DFT results

Crystal & Symmetry & System & Functional & Remark & Fermi contact term for ⁶⁹Ga [MHz] & ⁶⁹Ga anisotropic hyperfine parameter b (A∥ = a + 2b) [MHz] \\
\hline
wurtzite GaN & P63mc & Ca on Ga's site next to P on N's site, charge 0, spin 1/2, about C3v symmetry, nucleus: Ga with 4 N at 1.94 to 1.95 Å, 4.48 Å from the atom with the most spin, mean of 6 alike & r²SCAN on HSE06 geometries & the isotropic part lacks core polarization; in a test radical the isotropic part was over 25% off the all-electron value & -8.97 & 1.23 \\
beta-Ga2O3 & - & S_{O}–Li_{Ga} complex, charge -1, spin 1/2, on the Ga site with 4 O at a mean 1.84 Å and the O site with 3 Ga at a mean 1.91 Å, about Cs symmetry, nucleus: Ga with 4 O at 1.79 to 1.88 Å, 3.36 Å from the atom with the most spin, mean of 2 alike & DD-PBE0 on HSE06 geometries & this charge is never the stable one; the isotropic part lacks core polarization & -9.31 & 0.30 \\
ZB GaAs & - & Co_{Ga} center, charge -1, spin 3/2, about Td symmetry, nucleus: Ga with 4 As at 2.43 to 2.46 Å, 3.98 Å from the atom with the most spin, mean of 12 alike & r²SCAN on HSE06 geometries & the isotropic part lacks core polarization; in a test radical the isotropic part was over 25% off the all-electron value & 12.3 & 0.89 \\
zinc-blende GaP & F-43m & Ti on Ga's site, charge 0, spin 1/2, about D2 symmetry, nucleus: Ga with 4 P at 2.35 to 2.36 Å, 3.89 Å from the atom with the most spin, mean of 4 alike & r²SCAN on HSE06 geometries & the isotropic part lacks core polarization; in a test radical the isotropic part was over 25% off the all-electron value & 94.6 & 3.01 \\